hybrid DFT (HSE06) gives an interstitial technetium atom (Tc_i) in Si (charge 0, spin 1/2, about D2d symmetry, nucleus: Si with 4 Si at 2.33 to 2.39 Å and 1 Tc at 2.45 Å, 2.45 Å from the atom with the most spin, mean of 4 alike) (remark: sensitive to the k-mesh; the isotropic part lacks core polarization) a ²⁹Si A-tensor principal component of least magnitude of 2.04 MHz, a ²⁹Si principal hyperfine coupling constant (intermediate in magnitude) of 2.95 MHz and a largest-magnitude principal value of the ²⁹Si hyperfine tensor of -24.9 MHz. hybrid DFT (HSE06) predicts that an interstitial nickel atom (Ni_i) in 4H-SiC in P6_3mc (4H polytype, charge +2, spin 1, about C3v symmetry, nucleus: Si with 4 C at 1.87 to 1.91 Å, 3.97 Å from the atom with the most spin, mean of 3 alike) (remark: the isotropic part lacks core polarization) has a ²⁹Si A-tensor principal component of least magnitude of -10.8 MHz, a ²⁹Si principal hyperfine coupling constant (intermediate in magnitude) of -10.8 MHz and a largest-magnitude principal value of the ²⁹Si hyperfine tensor of -19.2 MHz.